{"formula": "AlIn2P3", "sg": "No. 164", "case": "P3m1 order with 33% unlike pairs", "xc": "PET-OMAD-S (machine-learned potential)", "formation energy [eV per atom]": -0.12}
{"formula": "Si3Sn3V10", "sg": "No. 189", "xc": "DFT (PBEsol)", "formation energy [eV per atom]": -0.19}
{"formula": "CoHO2", "sg": "No. 63", "xc": "revTPSS", "remark": "doubtful: it includes the strain energy of another functional's geometry", "formation energy [eV per atom]": -0.93}
{"formula": "perovskite-type CMn4", "xc": "DFT (PBE)", "remark": "doubtful", "formation energy [eV per atom]": -0.07}
{"formula": "MoRu", "sg": "No. 187", "xc": "DFT (PBE)", "remark": "doubtful: it includes the strain energy of another functional's geometry", "formation energy [eV per atom]": 0.08}
{"formula": "SbSe2Te2V", "sg": "No. 10", "xc": "DFT (LDA)", "remark": "doubtful: it includes the strain energy of another functional's geometry", "formation energy [eV per atom]": -0.28}
{"formula": "In2Fe2CSe", "sg": "P4mm", "xc": "PET-OMat-S (machine-learned potential)", "formation energy [eV per atom]": 0.05}
{"formula": "SbScSeTe2", "sg": "No. 12", "xc": "DFT (LDA)", "formation energy [eV per atom]": -0.79}
{"formula": "GeSi", "sg": "No. 15", "xc": "PW91", "remark": "doubtful: it includes the strain energy of another functional's geometry", "formation energy [eV per atom]": 0.02}
{"formula": "NiAs-type niobium(II) sulfide", "sg": "No. 194", "xc": "DFT (LDA)", "formation energy [eV per atom]": -1.26}
{"formula": "FeGaGe3Ni3", "sg": "No. 26", "xc": "DFT (PBE)", "formation energy [eV per atom]": -0.26}
{"formula": "AlGaIn2Se6", "sg": "No. 187", "xc": "r²SCAN+D3(BJ)", "remark": "doubtful: it includes the strain energy of another functional's geometry", "formation energy [eV per atom]": -0.61}